First-principles data

Formula	Space group	Functional	Result
Be3Mo2B2	No. 12	r2SCAN meta-GGA	Mo 4d projected DOS at the Fermi level (states/eV per Mo atom) 0.67; B 2p projected DOS at the Fermi level (states/eV per B atom) 0.076
La6Ag3Al	P21/m	r2SCAN meta-GGA	La 5d projected DOS at the Fermi level (states/eV per La atom) 1.12; La 4f projected DOS at the Fermi level (states/eV per La atom) 0.12; Ag 4d projected DOS at the Fermi level (states/eV per Ag atom) 0.060; Al 3p projected DOS at the Fermi level (states/eV per Al atom) 0.36
Au9PtPd2	No. 123	r2SCAN meta-GGA	Pd 4d projected DOS at the Fermi level (states/eV per Pd atom) 0.22; Pt 5d projected DOS at the Fermi level (states/eV per Pt atom) 0.30; Au 5d projected DOS at the Fermi level (states/eV per Au atom) 0.14
ZrTa4S8	P63/mmc	r2SCAN meta-GGA	Zr 4d projected DOS at the Fermi level (states/eV per Zr atom) 0.70; Ta 5d projected DOS at the Fermi level (states/eV per Ta atom) 0.058; S 3p projected DOS at the Fermi level (states/eV per S atom) 0.010
Al2Ni5Ti	No. 139	r2SCAN meta-GGA	Ti 3d projected DOS at the Fermi level (states/eV per Ti atom) 0.36; Ni 3d projected DOS at the Fermi level (states/eV per Ni atom) 0.30; Al 3p projected DOS at the Fermi level (states/eV per Al atom) 0.24
GaAu2Sr2	No. 12	r2SCAN meta-GGA	Sr 4d projected DOS at the Fermi level (states/eV per Sr atom) 0.70; Au 5d projected DOS at the Fermi level (states/eV per Au atom) 0.079; Ga 4s projected DOS at the Fermi level (states/eV per Ga atom) 0.047; Ga 4p projected DOS at the Fermi level (states/eV per Ga atom) 1.00
AlV4C2P	No. 187	r2SCAN meta-GGA	V 3d projected DOS at the Fermi level (states/eV per V atom) 0.77; Al 3p projected DOS at the Fermi level (states/eV per Al atom) 0.079; C 2p projected DOS at the Fermi level (states/eV per C atom) 0.025; P 3p projected DOS at the Fermi level (states/eV per P atom) 0.041
AlCoFeB2	No. 38	r2SCAN meta-GGA	Fe 3d projected DOS at the Fermi level (states/eV per Fe atom) 0.81; Co 3d projected DOS at the Fermi level (states/eV per Co atom) 0.92; Al 3p projected DOS at the Fermi level (states/eV per Al atom) 0.090; B 2p projected DOS at the Fermi level (states/eV per B atom) 0.12
InLi	No. 227	r2SCAN meta-GGA	In 5s projected DOS at the Fermi level (states/eV per In atom) 0.091; In 5p projected DOS at the Fermi level (states/eV per In atom) 0.13
AgCu17Ba3P6	No. 12	r2SCAN meta-GGA	Ba 5d projected DOS at the Fermi level (states/eV per Ba atom) 0.20; Cu 3d projected DOS at the Fermi level (states/eV per Cu atom) 0.095; Ag 4d projected DOS at the Fermi level (states/eV per Ag atom) 0.020; P 3p projected DOS at the Fermi level (states/eV per P atom) 0.32
Ba3Pd4Zn2	C2/m	r2SCAN meta-GGA	Ba 5d projected DOS at the Fermi level (states/eV per Ba atom) 0.56; Pd 4d projected DOS at the Fermi level (states/eV per Pd atom) 0.15; Zn 3d projected DOS at the Fermi level (states/eV per Zn atom) 0.008
Ir5Y2GeB2	No. 127	r2SCAN meta-GGA	Y 4d projected DOS at the Fermi level (states/eV per Y atom) 0.16; Ir 5d projected DOS at the Fermi level (states/eV per Ir atom) 0.27; Ge 4s projected DOS at the Fermi level (states/eV per Ge atom) 0.090; Ge 4p projected DOS at the Fermi level (states/eV per Ge atom) 0.12; B 2p projected DOS at the Fermi level (states/eV per B atom) 0.079
Ni9CrSb2	No. 123	r2SCAN meta-GGA	Cr 3d projected DOS at the Fermi level (states/eV per Cr atom) 1.58; Ni 3d projected DOS at the Fermi level (states/eV per Ni atom) 0.68; Sb 5s projected DOS at the Fermi level (states/eV per Sb atom) 0.022; Sb 5p projected DOS at the Fermi level (states/eV per Sb atom) 0.27
Ni4Sc5Si6	No. 71	r2SCAN meta-GGA	Sc 3d projected DOS at the Fermi level (states/eV per Sc atom) 0.43; Ni 3d projected DOS at the Fermi level (states/eV per Ni atom) 0.22; Si 3p projected DOS at the Fermi level (states/eV per Si atom) 0.11
SrRhSi	P4/nmm	r²SCAN+rVV10	Sr 4d projected DOS at the Fermi level (states/eV per Sr atom) 0.59; Rh 4d projected DOS at the Fermi level (states/eV per Rh atom) 0.23; Si 3p projected DOS at the Fermi level (states/eV per Si atom) 0.25
InMg11Y	No. 12	r2SCAN meta-GGA	Y 4d projected DOS at the Fermi level (states/eV per Y atom) 1.08; In 5s projected DOS at the Fermi level (states/eV per In atom) 0.050; In 5p projected DOS at the Fermi level (states/eV per In atom) 0.34
OsCuTlO5	No. 15	r²SCAN+U	Tl 6s projected DOS at the Fermi level (states/eV per Tl atom) 0.066; Tl 6p projected DOS at the Fermi level (states/eV per Tl atom) 0.021; Cu 3d projected DOS at the Fermi level (states/eV per Cu atom) 0.13; Os 5d projected DOS at the Fermi level (states/eV per Os atom) 0.27; O 2p projected DOS at the Fermi level (states/eV per O atom) 0.075
Sn6Mg6Ba	No. 71	r2SCAN meta-GGA	Ba 5d projected DOS at the Fermi level (states/eV per Ba atom) 0.51; Sn 5s projected DOS at the Fermi level (states/eV per Sn atom) 0.054; Sn 5p projected DOS at the Fermi level (states/eV per Sn atom) 0.69
AuIrCa2N	No. 123	r2SCAN meta-GGA	Ca 3d projected DOS at the Fermi level (states/eV per Ca atom) 0.30; Ir 5d projected DOS at the Fermi level (states/eV per Ir atom) 0.37; Au 5d projected DOS at the Fermi level (states/eV per Au atom) 0.033; N 2p projected DOS at the Fermi level (states/eV per N atom) 0.20
In16Ni3Y4	No. 123	r2SCAN meta-GGA	Y 4d projected DOS at the Fermi level (states/eV per Y atom) 0.47; Ni 3d projected DOS at the Fermi level (states/eV per Ni atom) 0.48; In 5s projected DOS at the Fermi level (states/eV per In atom) 0.094; In 5p projected DOS at the Fermi level (states/eV per In atom) 0.19
Fe2Mg	No. 194	r2SCAN meta-GGA	Fe 3d projected DOS at the Fermi level (states/eV per Fe atom) 0.40
AuPd2Ca6N	No. 14	r2SCAN meta-GGA	Ca 3d projected DOS at the Fermi level (states/eV per Ca atom) 0.34; Pd 4d projected DOS at the Fermi level (states/eV per Pd atom) 0.071; Au 5d projected DOS at the Fermi level (states/eV per Au atom) 0.025; N 2p projected DOS at the Fermi level (states/eV per N atom) 0.19
Pd2Pt3B2	C2/m	r2SCAN meta-GGA	Pd 4d projected DOS at the Fermi level (states/eV per Pd atom) 0.25; Pt 5d projected DOS at the Fermi level (states/eV per Pt atom) 0.34; B 2p projected DOS at the Fermi level (states/eV per B atom) 0.23
PdSb2O4	No. 130	r2SCAN meta-GGA	Pd 4d projected DOS at the Fermi level (states/eV per Pd atom) 0.53; Sb 5s projected DOS at the Fermi level (states/eV per Sb atom) 0.001; Sb 5p projected DOS at the Fermi level (states/eV per Sb atom) 0.025; O 2p projected DOS at the Fermi level (states/eV per O atom) 0.035